Calculated properties

formula  system  method  remark  result
a-SiO$_{2}$ in the dried state (surface concentration of free OH: 1.4/nm²) with Si sites that are strained and exposed  tricarbonyl(trimethylenemethane)ruthenium adsorbed on a full inhibitor layer of butanethiol (bound by BuSH → C4H9S* + H*; 0.7 per nm²), 1.45 nm² surface unit cell  r2SCAN+rVV10  one patch of a glass that a learned potential made; the slab has a lower form  smallest separation between an O atom of the molecule and an H atom of an inhibitor 2.18 Å; vertical distance of the precursor's Ru above the undisturbed layer's highest heavy atom 1.4 Å; net Bader charge of the adsorbed molecule -0.01 e
amorphous MoO$_{3}$ with an OH density of 4.1 nm⁻², as a model of native Mo oxide  reaction O-H* + Hf(NMe2)4 → O-Hf(NMe2)3* + HNMe2 (Hf(NMe2)4 = tetrakis(dimethylamido)hafnium) at a full inhibitor layer of bis(dimethylamino)dimethylsilane (bound by SiMe2(NMe2)2 + H* → SiC4H12N* + C2H7N; 2.0 per nm²), less one molecule per cell,, 1.46 nm² surface unit cell  optB88-vdW//r2SCAN+rVV10  not checked against measurements; its electronic state is in doubt; one patch of a glass that a learned potential made  E(adsorbed products) − E(separated reactants) -3.26 eV; overall reaction energy, separated reactants to separated products -2.12 eV
clean TiN(100) surface  reaction Cu(dmap)2 → Cu(dmap)* + dmap* (Cu(dmap)2 = bis(1-dimethylamino-2-propoxo)copper) at a full inhibitor layer of aniline (bound by aniline → C6H6N* + ½ H2; 4.5 per nm²), 1.78 nm² surface unit cell, gas-phase pressure of 10 Pa  transition-state theory on optB88-vdW//r2SCAN+rVV10  not checked against measurements; a surface atom is drawn up, over an unknown barrier; from a constrained structure, not a true saddle; its electronic state is in doubt; the final products' energy is unknown; with estimated vibrations  log10 of the net rate per site in s⁻¹ at 150 °C, ignoring competing reactions -47.8; log10 of the net rate per site in s⁻¹ at 250 °C, ignoring competing reactions -39.3; log10 of the net rate per site in s⁻¹ at 350 °C, ignoring competing reactions -33.4
Cu(100) carrying one Cl per two surface atoms in fourfold hollows, c(2×2) ordered  tricarbonyl(trimethylenemethane)ruthenium adsorbed, 1.01 nm² surface unit cell  optB88-vdW//r2SCAN+rVV10  not checked against measurements  adsorption energy for molecular (undissociated) adsorption, negative if favorable -0.56 eV
amorphous HfO2 with 6.7 OH per nm²  reaction O-H* + HfCl4 → O-HfCl3* + HCl at a full inhibitor layer of methanethiol (bound by MeSH + OH* → CH3S* + H2O; 3.3 per nm²), less one molecule per cell,, 1.19 nm² cell, gas at 10 Pa  transition-state theory on HSE06-D3(BJ)//r2SCAN+rVV10  not checked against measurements; from a constrained structure, not a true saddle; one patch of a glass that a learned potential made; with estimated vibrations  log10[k(250 °C)/s⁻¹] for the adsorbed precursor state reacting 2.5; base-10 logarithm of the reactive sticking coefficient, 250 °C 0.0
clean TiC(100) surface  tetrakis(dimethylamido)hafnium adsorbed, 1.21 nm² surface unit cell, gas-phase pressure of 10 Pa  transition-state theory on r2SCAN+rVV10  not checked against measurements  common logarithm of the fraction of sites occupied by the intact molecule at equilibrium at 250 °C, disregarding reactions 0.0
a-Si$_{3}$N$_{4}$ slab terminated by NH$_{2}$ (4.3 nm⁻²) and NH (4.3 nm⁻²)  reaction N-[C6H12BO2]* + HfCl4 → N-HfCl3* + [C6H12BO2]Cl at a full inhibitor layer of pinacolborane (bound by HBpin + H* → BC6H12O2* + H2; 1.7 per nm²), less one molecule per cell,, 1.16 nm² surface unit cell, gas-phase pressure of 10 Pa  transition-state theory on rev-vdW-DF2//r2SCAN+rVV10  not checked against measurements; its edge-sharing tetrahedra may be unusually reactive; one patch of a glass that a learned potential made; the slab has a lower form; with estimated vibrations  log10 of the net rate per site in s⁻¹ at 150 °C, ignoring competing reactions -15.1; log10 of the net rate per site in s⁻¹ at 250 °C, ignoring competing reactions -9.7; log10 of the net rate per site in s⁻¹ at 350 °C, ignoring competing reactions -6.7
clean W(110) surface  reaction Hf(OiPr)4 → Hf(OiPr)3* + OiPr* (Hf(OiPr)4 = tetraisopropoxohafnium) at a full inhibitor layer of aniline (bound by aniline → C6H6N* + ½ H2; 2.7 per nm²), 1.48 nm² surface unit cell, gas-phase pressure of 10 Pa  transition-state theory on rev-vdW-DF2//r2SCAN+rVV10  not checked against measurements; with estimated vibrations  log10[k(250 °C)/s⁻¹] for the adsorbed precursor state reacting -4.3
clean Ru(0001) surface  reaction C6H13S* → C6H13* + S* at a full inhibitor layer of hexanethiol (bound by HexSH → C6H13S* + ½ H2; 5.7 per nm²), 1.57 nm² surface unit cell  transition-state theory on rev-vdW-DF2//r2SCAN+rVV10  r2SCAN+rVV10 missed its lab check on layers' densities and losses; the loss may only thin the layer; the product can fall back, so it assumes a further step that takes 1 s; the products may lie far above their lowest places; with estimated vibrations  log10 of the net rate per site in s⁻¹ at 150 °C, ignoring competing reactions -3.7; log10 of the net rate per site in s⁻¹ at 250 °C, ignoring competing reactions -3.0; log10 of the net rate per site in s⁻¹ at 350 °C, ignoring competing reactions -2.6
Mo(110) + (2×1)-O(3-fold hollow) at θ = 1/2  tetrakis(dimethylamido)hafnium adsorbed on a full inhibitor layer of butanethiol (bound by BuSH → C4H9S* + ½ H2; 5.0 per nm²), less one molecule per cell,, 1.82 nm² surface unit cell  r2SCAN+rVV10  not checked against measurements; the reference layer relaxed to a lower form  adsorption energy for molecular (undissociated) adsorption, negative if favorable -0.72 eV
non-crystalline RuO$_{2}$ skin on Ru(0001) carrying 3.8 OH groups per nm² (native oxide of ruthenium, modelled)  reaction AlMe2(OiPr) → C5H12AlO* + H* (by C-H scission; AlMe2(OiPr) = isopropoxodimethylaluminium), 1.57 nm² surface unit cell  r2SCAN+rVV10  one patch of a glass that a learned potential made; other bonds change too; the reference surface relaxed to a lower form  length of the new H-O bond in the product 0.96 Å; length of the new C-O bond in the product 1.45 Å
bare c-TaN(100) (distorted)  pentakis(dimethylamido)tantalum adsorbed on a full inhibitor layer of aniline (bound by aniline → C6H6N* + ½ H2; 3.9 per nm²), less one molecule per cell,, 1.54 nm² surface unit cell, gas-phase pressure of 10 Pa  transition-state theory on r2SCAN+rVV10  not checked against measurements; its electronic state is in doubt; the ideal slab's distortion is peculiar to this cell; with estimated vibrations  common logarithm of the fraction of sites occupied by the intact molecule at equilibrium at 250 °C, disregarding reactions -6.1